At the r2SCAN molecular dynamics level, the recoil ejection of N from the surface of N-modified Mo(110) (10.7 N nm⁻² added to the bare surface) (kick along the outward normal to the N atom, which has 3 N-Mo bonds to the surface and lies 0.33 Å below the highest atom, 0.84 nm² cell at 0 K) (remark: this method missed its lab check on differences between elements' cohesive energies; a weaker kick sends it skimming sideways, and might free it in the end) shows a threshold recoil energy of 9.69 eV and a ratio of the threshold recoil energy to the frozen-atom removal energy of 1.37. According to r2SCAN molecular dynamics, the recoil ejection of O from the surface of rearranged amorphous HfO₂ with F (kick along the outward normal to the O atom, which has 3 O-Hf bonds to the surface and lies 3.15 Å below the highest atom, 1.19 nm² cell at 0 K) (remark: not checked against measurements; a learned potential made the glass) has a threshold recoil energy of 10.5 eV and a ratio of the threshold recoil energy to the frozen-atom removal energy of 1.09. At the r2SCAN molecular dynamics level, the recoil ejection of H from the surface of clean Si(100)-p(2×2) (buckled dimers) + 1.7 HCl/nm² (kick along the outward normal to the H atom, which has 1 H-Si bond to the surface and lies 0.51 Å below the highest atom, 1.18 nm² cell at 0 K) (remark: this method missed its lab check on differences between elements' cohesive energies) shows a threshold recoil energy of 3.61 eV and a ratio of the threshold recoil energy to the frozen-atom removal energy of 1.03. According to r2SCAN molecular dynamics, the recoil ejection of Br from the surface of initially bare Ge(100), with buckled dimers (p(2×2)), then modified (added Br: 3.1 per nm²) (kick along the outward normal to the Br atom, which has 1 Br-Ge bond to the surface and is outermost, 1.28 nm² cell at 0 K) (remark: this method missed its lab check on differences between elements' cohesive energies) has a threshold recoil energy of 3.78 eV and a ratio of the threshold recoil energy to the frozen-atom removal energy of 1.17. According to r2SCAN molecular dynamics, the recoil ejection of Al from the surface of O-modified Al(111) (4.8 O nm⁻² added to the bare surface) (kick along the outward normal to the Al atom, which has 8 Al-Al and 2 Al-O bonds to the surface and lies 0.70 Å below the highest atom, 0.83 nm² cell at 0 K) (remark: this method missed its lab check on differences between elements' cohesive energies) has a threshold recoil energy of 6.58 eV and a ratio of the threshold recoil energy to the frozen-atom removal energy of 1.06. At the r2SCAN molecular dynamics level, the recoil ejection of O from the surface of rearranged amorphous Al₂O₃ with F (kick along the outward normal to the O atom, which has 3 O-Al bonds to the surface and lies 1.41 Å below the highest atom, 1.11 nm² cell at 0 K) (remark: not checked against measurements; a learned potential made the glass) shows a threshold recoil energy of 12.4 eV and a ratio of the threshold recoil energy to the frozen-atom removal energy of 1.24. At the r2SCAN molecular dynamics level, the recoil ejection of MoCl2 from the surface of monolayer MoS₂ containing Cl_S substitutional defects at 2.9 nm⁻² (kick along the outward normal to the group MoCl2 as a whole with ligands that it shared with its neighbours, which has 4 Mo-S and 4 Cl-Mo bonds to the surface and whose Mo lies 1.90 Å below the highest atom, 1.40 nm² cell at 0 K) (remark: not checked against measurements; it probably has to squeeze past another atom; the threshold for a recoil of one of its atoms alone could be quite different) shows a threshold recoil energy of 12.8 eV and a ratio of the threshold recoil energy to the frozen-atom removal energy of 1.30. At the r2SCAN molecular dynamics level, the recoil ejection of Al(OH2) from the surface of AlN(0001) with OH on three in four of the top Al atoms and H₂O on the rest (kick along the outward normal to the group Al(OH2) as a whole, which has 3 Al-N bonds to the surface and whose Al lies 2.36 Å below the highest atom, 1.00 nm² cell at 0 K) (remark: not checked against measurements; a weaker kick already tears the group apart; the threshold for a recoil of one of its atoms alone could be quite different) shows a threshold recoil energy (at which the Al leaves as Al) of 24.5 eV. At the r2SCAN molecular dynamics level, the recoil ejection of Zn(SH) from the surface of zinc-blende ZnS(110), with one H2S for each top Zn, a third of them split into SH and H (kick along the outward normal to the group Zn(SH) as a whole, which has 3 Zn-S bonds to the surface and whose Zn lies 2.71 Å below the highest atom, 1.22 nm² cell at 0 K) (remark: not checked against measurements; the threshold for a recoil of one of its atoms alone could be quite different) shows a threshold recoil energy of 10.6 eV and a ratio of the threshold recoil energy to the frozen-atom removal energy of 2.05. At the r2SCAN molecular dynamics level, the recoil ejection of F from the surface of fluorinated bixbyite In2O3(111), with 3.4 bridging F per nm² (kick along the outward normal to the F atom, which has 2 F-In bonds to the surface and is outermost, 1.78 nm² cell at 0 K) (remark: not checked against measurements; the fragment may still share charge with the slab where its flight was stopped) shows a threshold recoil energy of 5.11 eV and a ratio of the threshold recoil energy to the frozen-atom removal energy of 0.98. At the r2SCAN molecular dynamics level, the recoil ejection of ZnBr from the surface of initially bare amorphous InGaZnO₄, with O replaced by 2 Br at 0.9 per nm² (kick along the outward normal to the group ZnBr as a whole with ligands that it shared with its neighbours, which has 2 Zn-O, 1 Zn-Br and 1 Br-Zn bonds to the surface and whose Zn lies 1.53 Å below the highest atom, 1.16 nm² cell at 0 K) (remark: not checked against measurements; a weaker kick sends it skimming sideways, and might free it in the end; a learned potential made the glass; the threshold for a recoil of one of its atoms alone could be quite different) shows a threshold recoil energy of 11.9 eV and a ratio of the threshold recoil energy to the frozen-atom removal energy of 1.81.